Relaxed structures from a DFT study of the gas-phase ligand exchange HfH3Cl + AlH3 → HfH4 + AlH2Cl

They can include metastable forms and fragments. Learned potentials proposed many of the starting structures.

The reactants' complex (1 Al, 1 Cl, 6 H and 1 Hf atoms, singlet), relaxed in ωB97X-D3(BJ):
9
pbc="F F F"
Hf 0.517 0.261 -0.841
Cl 2.579 -0.659 -1.439
H 0.833 2.072 -0.84
H -1.336 -0.556 -0.254
H -0.53 -0.016 -2.326
Al -0.836 -0.4 1.327
H -1.608 -0.818 2.622
H -0.257 1.111 0.928
H 0.637 -0.996 0.822
